Computed values

A neutral O interstitial defect in CuRuZn₂ in C2/m (36-site supercell, all Δμ = 0 relative to the elemental phases) was studied in PBEsol, where its E_f equals -0.24 eV.

Within r²SCAN, a Zr atom occupying a Ti lattice site in Se₄Ti₃ in P6₃/m (1/12 substitution) is found to have a lattice parameter a of 9.921 Å, a c-axis lattice parameter of 3.602 Å, an average nearest-neighbor distance at the 6-coordinate dopant site of 2.671 Å and a relative change in volume per atom of 1.633 %.

AsAuTe (001) in P2₁/c (12.9 Å thick film) was studied in LDA (remark: doubtful: it includes the strain energy of another functional's geometry), where its surface energy σ equals 0.64 J m-2.

A Sb atom occupying a Te lattice site (site 2 of 2) in Te₂Zr in P6₃mc (1/16 substitution) was studied in PET-OMat-S (machine-learned potential) (remark: doubtful: it includes the strain energy of another functional's geometry), where its substitutional energy equals 1.41 eV.

Mn₂PdPt (110) in Pmmm (4.4 Å thick film) was studied in PBEsol (remark: not the ground state), where its magnetic moment per atom equals 2.29 μ_B/atom.

GdScSi in I4/mmm was studied in HSE06 (remark: doubtful: it includes the strain energy of another functional's geometry), where its formation energy equals -0.74 eV atom⁻¹.

Ag₂CuSn (100) in Pmmn (6.9 Å thick film) was studied in r²SCAN, where its computed band gap equals 0.00 eV.

Within HSE06, Ge substituting for As in MnPd5As in P4/mmm (1 in 4) is found to have an electronic density of states near the Fermi level (within about 0.4 eV) of 0.243 states/eV per atom, a spin polarisation in the vicinity of the Fermi level of 16.76 %, a net spin magnetization integrated over the cell of 18.62 μ_B and a largest single-site spin moment (m_max) of 4.531 μ_B.